According to SG4, Ca substituting for Ti in TiCu2Al [Fm-3m] (1 in 8) has a substitution energy of 0.8 eV.
According to r²SCAN+SOC, a Si$_{Al}$ center (next to 8 Al and 4 Zr) in tetragonal ZrTi$_2$Al$_5$ [I4/mmm] (1 out of 25) has a substitution energy of 0.2 eV.
At the PET-MAD-S 1.6 (machine-learned potential) level, a Ga$_{Al}$ center (12-fold site) in tetragonal CaRhAl$_5$ [P4/mmm] (1 out of 20) shows a substitution energy of -0.2 eV.
At the r²SCAN+rVV10+SOC level, Mo substituting for W (site 1 of 3) in NbW3Se6Te2 [Pm] (1 in 6) (remark: doubtful: it includes the strain energy of another functional's geometry) shows a substitution energy of -0.6 eV.
According to vdW-DF2, a N$_{S}$ center (site 2 of 3) in trigonal Zr$_2$TiS$_6$ [P$\bar{3}$m1] (1 out of 24) (remark: doubtful) has a substitution energy of 1.6 eV.
According to rVV10, a C$_{O}$ center in alpha-tin monoxide (1 out of 16) has a substitution energy of 6.4 eV.
At the rSCAN level, a Cl$_{O}$ center (next to 1 W) in hexagonal tungsten trioxide [P6$_3$/mcm] (1 out of 18) (remark: doubtful: it includes the strain energy of another functional's geometry) shows a substitution energy of 1.9 eV.
According to PET-OMat-S (machine-learned potential), Si substituting for Ga (14-fold site) in ScCoGa3 [Pm-3m] (1 in 18) has a substitution energy of 0.0 eV.